Calculated properties

When hexagonal Ag₅Pt (P6̄2m) is calculated with EAM (force field) (remark: without LO-TO splitting), the highest-frequency Γ mode without LO–TO splitting is 182 cm⁻¹.

When rhombohedral TlCsO₂ (R3̄m) is calculated with DFT (PBEsol) (remark: without LO-TO splitting), the highest-frequency Γ mode without LO–TO splitting is 399 cm⁻¹.

We ran DFT (PBEsol) on tetragonal AuMgBa₂ (P4/mmm) (remark: without LO-TO splitting) and found that its highest-frequency Γ mode without LO–TO splitting is 146 cm⁻¹.

When Tl2PtCl4Br2 (I4/mmm) is calculated with PET-MAD-S 1.6 (machine-learned potential) (remark: without LO-TO splitting), the highest-frequency Γ mode without LO–TO splitting is 317 cm⁻¹.

We ran MACE-MPA-0 (machine-learned potential) on Mg5VO6 (C2/m) (remark: without LO-TO splitting) and found that its highest-frequency Γ mode without LO–TO splitting is 494 cm⁻¹.

We ran DFT (PBEsol) on monoclinic Ga₂Ni₅Pt₂ (C2/m) (remark: without LO-TO splitting) and found that its highest-frequency Γ mode without LO–TO splitting is 254 cm⁻¹.

We ran EAM (force field) on tetragonal AgTiZr (I4mm) (remark: without LO-TO splitting) and found that its highest-frequency Γ mode without LO–TO splitting is 222 cm⁻¹.

We ran PET-OMat-S (machine-learned potential) on monoclinic Sc₆Sb₃AsSe₂ (C2/m) (remark: without LO-TO splitting) and found that its highest-frequency Γ mode without LO–TO splitting is 230 cm⁻¹.

We ran DFT (PBEsol) on LaY2Ni4Zn2 (C2/m) (remark: without LO-TO splitting) and found that its highest-frequency Γ mode without LO–TO splitting is 263 cm⁻¹.

When orthorhombic GaInS₂Se (Cmc2₁) is calculated with PET-OMAD-S+D3(BJ) (machine-learned potential) (remark: without LO-TO splitting), the highest-frequency Γ mode without LO–TO splitting is 380 cm⁻¹.

We ran DFT (PBEsol) on orthorhombic CuNi₆Fe₅ (Cmmm) (remark: without LO-TO splitting) and found that its highest-frequency Γ mode without LO–TO splitting is 293 cm⁻¹.

When orthorhombic AlGa₂InIrCa (Pmma) is calculated with DFT (PBEsol) (remark: without LO-TO splitting), the highest-frequency Γ mode without LO–TO splitting is 448 cm⁻¹.

We ran DFT (PBEsol) on monoclinic GaIn₄P₂As₃ (C2) (remark: without LO-TO splitting) and found that its highest-frequency Γ mode without LO–TO splitting is 339 cm⁻¹.

We ran PET-OMat-S (machine-learned potential) on Ba3Ag7In2 (R-3m) (remark: without LO-TO splitting) and found that its highest-frequency Γ mode without LO–TO splitting is 143 cm⁻¹.

We ran DFT (PBEsol) on hexagonal PtLa₂As₂ (P6₃/mmc) (remark: without LO-TO splitting) and found that its highest-frequency Γ mode without LO–TO splitting is 203 cm⁻¹.

We ran PET-OMat-S (machine-learned potential) on triclinic ordered TiTa₀.₅Nb₁.₅ (P1̄) (remark: without LO-TO splitting) and found that its highest-frequency Γ mode without LO–TO splitting is 201 cm⁻¹.